Crystal  Space group  Method  Assured HSE06 hole DOS effective mass [mₑ]  Mean intralayer hole effective mass with the HSE06 hybrid functional [mₑ]
WMoTe₄  P6̄m2, no. 187  DFT-HSE06  0.39  0.52